Calculated properties

Compound; Symmetry; Functional; Result
tetragonal V3AuCu; I4mm; PET-OMat-S (machine-learned potential); "elastic constant C44 40.71 GPa; Poisson's ratio (Hill average) 0.366; longitudinal speed of sound in a polycrystal 4.903 km/s; transverse speed of sound in a polycrystal 2.255 km/s; elastic Debye temperature 313.9 K"
hexagonal ordered GaTe0.5S0.5; P63mc; MACE-MPA-0+D3(BJ) (machine-learned potential); "elastic constant C44 11.99 GPa; Poisson's ratio (Hill average) 0.268"
trigonal InGa4BAs6; P3m1; PBEsol; "elastic constant C44 36.42 GPa; Poisson's ratio (Hill average) 0.263; Vickers hardness (empirical estimate) 6.050 GPa; longitudinal speed of sound in a polycrystal 4.815 km/s; transverse speed of sound in a polycrystal 2.731 km/s; elastic Debye temperature 322.6 K"
CsNa2BiBr6; R3; PET-MAD-S 1.6 (machine-learned potential); "elastic constant C44 4.79 GPa; Poisson's ratio (Hill average) 0.347; longitudinal speed of sound in a polycrystal 2.242 km/s; transverse speed of sound in a polycrystal 1.084 km/s; elastic Debye temperature 110.5 K"